First-principles data

Calculations on Y2MnAl3 [R-3m] with r2SCAN+SOC yield a μ_orb of Y (spins ∥ c) of -0.002 μ_B, a μ_orb of Mn (spins ∥ c) of 0.003 μ_B, a m_orb(Y) for M ∥ a of 0.000 μ_B and a m_orb(Mn) for M ∥ a of 0.009 μ_B. With r2SCAN, we obtain for Ga₃Pt₂Ba [Cmcm] an electric field gradient V_zz at Pt of -10.6 ×10²¹ V/m² and an EFG asymmetry parameter η at the Pt site of 0.21. Calculations on a Pt-on-Zn antisite (Pt_Zn) in PtZnLa₂O₆ [P2₁/c] with r2SCAN with HSE06 band edges (remark: further charges may be stable) yield a trap depth E_c − E_t (-/0) of 0.52 eV. Calculations on V2Rh3Pt3 [Pmmm] with r2SCAN+SOC yield a m_orb(V) for M ∥ a of -0.011 μ_B. With OFR2, Reuss's bound, as under hydrostatic pressure, we obtain for α-GeTe [R3m] a bulk modulus of 36 GPa. As measured, it has a bulk modulus of 49.9 GPa. Calculations on IrNi₂Ta₂ [P4/mbm] with r2SCAN yield an electric field gradient V_zz at Ir of 24.6 ×10²¹ V/m², an EFG asymmetry parameter η at the Ir site of 0.00, a magnitude of the Ir quadrupole coupling constant of 485 MHz and a highest Ir NQR frequency of 242 MHz. Calculations on Ba₁₂P₅N₂ [C2/m] with r2SCAN+rVV10 yield a distance to the convex hull of 53 meV atom⁻¹ and a cohesive energy (E_coh) of 3.82 eV/atom. With r2SCAN, we obtain for calcium nickel nitride [P4₂/mmc] an average QTAIM atomic volume of Ca of 12.6 Å^3, an average QTAIM atomic volume of Ni of 17.6 Å^3 and an average QTAIM atomic volume of N of 13.7 Å^3. Calculations on a bilayer with SnSb₂Te₄ on top of PbI₂ with r2SCAN+rVV10 yield an interfacial dipole of 0.05 eV. Calculations on recoil-free γ-ray resonance absorption by iridium-193 in IrSnTe₄ [C2/m] with r2SCAN+rVV10 yield an Ir quadrupole splitting of 1.14 mm/s, an electric field gradient V_zz at Ir of 7.27 ×10²¹ V/m² and an EFG asymmetry parameter η at the Ir site of 0.32. Calculations on the orthorhombic Bi₂Al₄O₉ (010)/cubic Cu₃NbS₄ (110) interface with r2SCAN+rVV10 yield a W_sep of 0.76 J/m2 and an interfacial dipole of -2.69 eV. Calculations on kesterite CZGS with GW (G0W0@r2SCAN) yield a calculated energy gap of 1.86 eV. Experimentally, it has an optical gap of 1.85 eV (kesterite, powder, 298 K, direct-transition Tauc plot, synthesized with 5% sulfur excess, diffuse reflectance).